Simulation summary

[LDA] trigonal TiGe3O8 (space group P3m1) (remark: doubtful: it includes the strain energy of another functional's geometry): energy of mixing ΔE_mix (reference states: TiO2 and GeO2, both in space group P63/mmc) = -39.15 meV per atom